Calculated properties

Q: What does hybrid DFT (HSE06) give for the (001) surface of β-PbO2 (P42/mnm) (3.4 Å film)?
A: The EA is 6.5 eV.

Task: estimate the DFT (r2SCAN) result for CoNi3Cu2 intermetallic (#156).
Answer: DOS near EF (about ±0.2 eV) 0.851 states/eV per atom, spin polarization near the Fermi level -64.84 % and highest spin magnetic moment among all atomic sites 1.971 μ_B

Q: What does HISS+SOC give for a (010)-oriented surface of Mg2S4SeZn3 (#8) (slab thickness = 7.8 Å)?
A: The calculated direct band gap is 4.208 eV.

Q: What does DFT (r2SCAN) give for a (100)-oriented surface of CaMn2NP (#63) (slab thickness = 7.1 Å)?
A: The vacuum work function is 3.3 eV.